- scandium gallium oxide (Sc4Ga2O) in I4/mmm, #139: MACE-MPA-0 (machine-learned potential) bulk modulus K 80 GPa